{"formula": "Cs2HgGeTe4", "sg": "I-42m", "xc": "r²SCAN+rVV10", "5p orbital population per Cs atom (occupied states)": 6.0, "DOS-weighted average of E − E_VBM over occupied Cs 5p states [eV]": -8.41, "5d orbital population per Hg atom (occupied states)": 10, "DOS-weighted average of E − E_VBM over occupied Hg 5d states [eV]": -6.41, "4s orbital population per Ge atom (occupied states)": 1.4, "DOS-weighted average of E − E_VBM over occupied Ge 4s states [eV]": -8.95}
{"formula": "NbPd5Zn", "sg": "P4/mmm", "xc": "DFT-r2SCAN", "4d orbital population per Nb atom (occupied states)": 4.0, "niobium 4d band centre (filled states only, Fermi level at zero) [eV]": -3.14, "4d orbital population per Pd atom (occupied states)": 9.3, "palladium 4d band centre (filled states only, Fermi level at zero) [eV]": -3.05, "3d orbital population per Zn atom (occupied states)": 10, "zinc 3d band centre (filled states only, Fermi level at zero) [eV]": -6.95}
{"formula": "VIr", "sg": "Cmmm", "xc": "DFT-r2SCAN", "3d orbital population per V atom (occupied states)": 3.9, "vanadium 3d band centre (filled states only, Fermi level at zero) [eV]": -2.46, "5d orbital population per Ir atom (occupied states)": 7.9, "iridium 5d band centre (filled states only, Fermi level at zero) [eV]": -3.82}
{"formula": "Sc4Zn3Si", "sg": "R-3m", "xc": "DFT-r2SCAN", "3d orbital population per Sc atom (occupied states)": 2.1, "scandium 3d band centre (filled states only, Fermi level at zero) [eV]": -1.77, "3d orbital population per Zn atom (occupied states)": 9.9, "zinc 3d band centre (filled states only, Fermi level at zero) [eV]": -7.41, "3p orbital population per Si atom (occupied states)": 3.5, "silicon 3p band centre (filled states only, Fermi level at zero) [eV]": -2.88}
{"formula": "CuFeSe2", "sg": "P-42m", "xc": "DFT-r2SCAN", "3d orbital population per Cu atom (occupied states)": 9.7, "DOS-weighted average of E − E_VBM over occupied Cu 3d states [eV]": -2.57, "3d orbital population per Fe atom (occupied states)": 6.3, "DOS-weighted average of E − E_VBM over occupied Fe 3d states [eV]": -3.96, "4p orbital population per Se atom (occupied states)": 4.7, "DOS-weighted average of E − E_VBM over occupied Se 4p states [eV]": -3.50}
{"formula": "CuPd5Te8", "sg": "F-43m", "xc": "r²SCAN+rVV10", "3d orbital population per Cu atom (occupied states)": 9.7, "copper 3d band centre (filled states only, Fermi level at zero) [eV]": -3.02, "4d orbital population per Pd atom (occupied states)": 9.2, "palladium 4d band centre (filled states only, Fermi level at zero) [eV]": -3.79, "5s orbital population per Te atom (occupied states)": 1.8, "tellurium 5s band centre (filled states only, Fermi level at zero) [eV]": -11.85}
{"formula": "LaCoIn5", "sg": "P4/mmm", "xc": "DFT-r2SCAN", "5d orbital population per La atom (occupied states)": 2.6, "lanthanum 5d band centre (filled states only, Fermi level at zero) [eV]": -2.36, "4f orbital population per La atom (occupied states)": 0.1, "lanthanum 4f band centre (filled states only, Fermi level at zero) [eV]": -1.28, "3d orbital population per Co atom (occupied states)": 8.0, "cobalt 3d band centre (filled states only, Fermi level at zero) [eV]": -1.47}
{"formula": "La3AuGa3Ge2", "sg": "P-62m", "xc": "DFT-r2SCAN", "4s orbital population per Ga atom (occupied states)": 1.2, "gallium 4s band centre (filled states only, Fermi level at zero) [eV]": -6.24, "4p orbital population per Ga atom (occupied states)": 2.0, "gallium 4p band centre (filled states only, Fermi level at zero) [eV]": -3.07, "4s orbital population per Ge atom (occupied states)": 1.3, "germanium 4s band centre (filled states only, Fermi level at zero) [eV]": -8.37}
{"formula": "C12H9NO4S2", "sg": "P-1", "xc": "r²SCAN+rVV10", "2p orbital population per N atom (occupied states)": 4.0, "DOS-weighted average of E − E_VBM over occupied N 2p states [eV]": -4.69, "3p orbital population per S atom (occupied states)": 1.7, "DOS-weighted average of E − E_VBM over occupied S 3p states [eV]": -6.90}
{"formula": "Mg3AgAu2", "sg": "P4/mmm", "xc": "DFT-r2SCAN", "4d orbital population per Ag atom (occupied states)": 9.9, "silver 4d band centre (filled states only, Fermi level at zero) [eV]": -5.38, "5d orbital population per Au atom (occupied states)": 9.8, "gold 5d band centre (filled states only, Fermi level at zero) [eV]": -5.09}
{"formula": "LiSn2Br6", "sg": "Pnnm", "xc": "r²SCAN+rVV10", "5s orbital population per Sn atom (occupied states)": 1.8, "tin 5s band centre (filled states only, Fermi level at zero) [eV]": -5.70, "5p orbital population per Sn atom (occupied states)": 1.6, "4p orbital population per Br atom (occupied states)": 5.4, "bromine 4p band centre (filled states only, Fermi level at zero) [eV]": -2.77}
{"formula": "Rb2U3TcO12", "sg": "R-3m", "xc": "DFT-r2SCAN", "4d orbital population per Tc atom (occupied states)": 4.6, "DOS-weighted average of E − E_VBM over occupied Tc 4d states [eV]": -3.45, "2p orbital population per O atom (occupied states)": 4.6, "DOS-weighted average of E − E_VBM over occupied O 2p states [eV]": -3.34}
{"formula": "Er2FeGa8", "sg": "P4/mmm", "xc": "DFT-r2SCAN", "5d orbital population per Er atom (occupied states)": 2.5, "erbium 5d band centre (filled states only, Fermi level at zero) [eV]": -2.96, "3d orbital population per Fe atom (occupied states)": 6.9, "iron 3d band centre (filled states only, Fermi level at zero) [eV]": -2.32, "4s orbital population per Ga atom (occupied states)": 1.1, "gallium 4s band centre (filled states only, Fermi level at zero) [eV]": -6.46}
{"formula": "La3IrPt2Zn3", "sg": "P-62m", "xc": "DFT-r2SCAN", "5d orbital population per Pt atom (occupied states)": 9.0, "platinum 5d band centre (filled states only, Fermi level at zero) [eV]": -3.51, "3d orbital population per Zn atom (occupied states)": 10, "zinc 3d band centre (filled states only, Fermi level at zero) [eV]": -7.24}
{"formula": "LaBi2O4F", "sg": "P4/mmm", "xc": "DFT-r2SCAN", "5d orbital population per La atom (occupied states)": 1.1, "DOS-weighted average of E − E_VBM over occupied La 5d states [eV]": -2.49, "4f orbital population per La atom (occupied states)": 0.2, "DOS-weighted average of E − E_VBM over occupied La 4f states [eV]": -1.23, "6s orbital population per Bi atom (occupied states)": 1.7, "DOS-weighted average of E − E_VBM over occupied Bi 6s states [eV]": -8.07}
{"formula": "Hf6CrSb2", "sg": "P-62m", "xc": "DFT-r2SCAN", "5d orbital population per Hf atom (occupied states)": 3.1, "hafnium 5d band centre (filled states only, Fermi level at zero) [eV]": -1.91, "3d orbital population per Cr atom (occupied states)": 5.1, "chromium 3d band centre (filled states only, Fermi level at zero) [eV]": -1.94, "5s orbital population per Sb atom (occupied states)": 1.4, "antimony 5s band centre (filled states only, Fermi level at zero) [eV]": -10.60}
{"formula": "Ti6MnSb2", "sg": "P-62m", "xc": "DFT-r2SCAN", "5p orbital population per Sb atom (occupied states)": 3.8, "antimony 5p band centre (filled states only, Fermi level at zero) [eV]": -3.86}
{"formula": "YPt5Sn2", "sg": "Immm", "xc": "DFT-r2SCAN", "5p orbital population per Sn atom (occupied states)": 2.5, "tin 5p band centre (filled states only, Fermi level at zero) [eV]": -4.18}
{"formula": "AgAsSe2", "sg": "P4mm", "xc": "DFT-r2SCAN", "4d orbital population per Ag atom (occupied states)": 9.8, "silver 4d band centre (filled states only, Fermi level at zero) [eV]": -3.73, "4s orbital population per As atom (occupied states)": 1.9, "arsenic 4s band centre (filled states only, Fermi level at zero) [eV]": -10.92, "4p orbital population per As atom (occupied states)": 2.9, "4p orbital population per Se atom (occupied states)": 4.5}
{"formula": "BaMgPdAg", "sg": "R3m", "xc": "DFT-r2SCAN", "5p orbital population per Ba atom (occupied states)": 6.0, "barium 5p band centre (filled states only, Fermi level at zero) [eV]": -13.98, "4d orbital population per Pd atom (occupied states)": 9.7, "palladium 4d band centre (filled states only, Fermi level at zero) [eV]": -2.61, "4d orbital population per Ag atom (occupied states)": 9.9, "silver 4d band centre (filled states only, Fermi level at zero) [eV]": -5.13}
{"formula": "C10H14B2CdCl4N2O4", "sg": "P-1", "xc": "r²SCAN+rVV10", "2p orbital population per B atom (occupied states)": 1.3, "DOS-weighted average of E − E_VBM over occupied B 2p states [eV]": -5.41, "2p orbital population per C atom (occupied states)": 2.8, "DOS-weighted average of E − E_VBM over occupied C 2p states [eV]": -5.19, "2p orbital population per O atom (occupied states)": 4.9, "DOS-weighted average of E − E_VBM over occupied O 2p states [eV]": -4.54}
{"formula": "V4AlSiC2", "sg": "P-6m2", "xc": "DFT-r2SCAN", "2p orbital population per C atom (occupied states)": 3.3, "carbon 2p band centre (filled states only, Fermi level at zero) [eV]": -4.66}
{"formula": "GdScO3", "sg": "P63/mmc", "xc": "DFT-r2SCAN", "2p orbital population per O atom (occupied states)": 4.9, "DOS-weighted average of E − E_VBM over occupied O 2p states [eV]": -2.01}
{"formula": "C32H20Co2N2O8", "sg": "C2/m", "xc": "r²SCAN+rVV10", "2p orbital population per N atom (occupied states)": 3.2, "DOS-weighted average of E − E_VBM over occupied N 2p states [eV]": -5.51, "1s orbital population per H atom (occupied states)": 0.7, "DOS-weighted average of E − E_VBM over occupied H 1s states [eV]": -6.84, "3d orbital population per Co atom (occupied states)": 7.4, "DOS-weighted average of E − E_VBM over occupied Co 3d states [eV]": -0.99}
{"formula": "Sr15Pd5O24", "sg": "C2", "xc": "DFT-r2SCAN", "4d orbital population per Pd atom (occupied states)": 8.0, "DOS-weighted average of E − E_VBM over occupied Pd 4d states [eV]": -3.57, "2p orbital population per O atom (occupied states)": 5.2, "DOS-weighted average of E − E_VBM over occupied O 2p states [eV]": -2.24}
{"formula": "Y2MgFe2", "sg": "P4/mbm", "xc": "DFT-r2SCAN", "4d orbital population per Y atom (occupied states)": 2.4, "yttrium 4d band centre (filled states only, Fermi level at zero) [eV]": -1.72, "3d orbital population per Fe atom (occupied states)": 6.8, "iron 3d band centre (filled states only, Fermi level at zero) [eV]": -2.43}
{"formula": "Y3Cu8Zn3", "sg": "Immm", "xc": "DFT-r2SCAN", "4d orbital population per Y atom (occupied states)": 2.4, "yttrium 4d band centre (filled states only, Fermi level at zero) [eV]": -2.44, "3d orbital population per Cu atom (occupied states)": 9.7, "copper 3d band centre (filled states only, Fermi level at zero) [eV]": -3.18, "3d orbital population per Zn atom (occupied states)": 10, "zinc 3d band centre (filled states only, Fermi level at zero) [eV]": -7.50}
{"formula": "ScNiSb2", "sg": "P4/nmm", "xc": "DFT-r2SCAN", "5p orbital population per Sb atom (occupied states)": 3.6, "antimony 5p band centre (filled states only, Fermi level at zero) [eV]": -3.63}
{"formula": "CeNiGe2", "sg": "Cmcm", "xc": "DFT-r2SCAN", "4s orbital population per Ge atom (occupied states)": 1.4, "germanium 4s band centre (filled states only, Fermi level at zero) [eV]": -8.94, "4p orbital population per Ge atom (occupied states)": 2.8, "germanium 4p band centre (filled states only, Fermi level at zero) [eV]": -3.19}
{"formula": "Gd3AgO6", "sg": "P-1", "xc": "DFT-r2SCAN", "2p orbital population per O atom (occupied states)": 4.9, "DOS-weighted average of E − E_VBM over occupied O 2p states [eV]": -1.88}
{"formula": "Ni2InAs", "sg": "Pbcm", "xc": "DFT-r2SCAN", "3d orbital population per Ni atom (occupied states)": 8.9, "nickel 3d band centre (filled states only, Fermi level at zero) [eV]": -2.13, "5s orbital population per In atom (occupied states)": 1.3, "indium 5s band centre (filled states only, Fermi level at zero) [eV]": -5.72, "5p orbital population per In atom (occupied states)": 2.1, "indium 5p band centre (filled states only, Fermi level at zero) [eV]": -3.59}
{"formula": "GdSb2O4I", "sg": "P4/mmm", "xc": "DFT-r2SCAN", "5d orbital population per Gd atom (occupied states)": 1.1, "DOS-weighted average of E − E_VBM over occupied Gd 5d states [eV]": -4.38, "4f orbital population per Gd atom (occupied states)": 7.1, "DOS-weighted average of E − E_VBM over occupied Gd 4f states [eV]": -3.69, "5s orbital population per Sb atom (occupied states)": 1.7, "DOS-weighted average of E − E_VBM over occupied Sb 5s states [eV]": -7.13}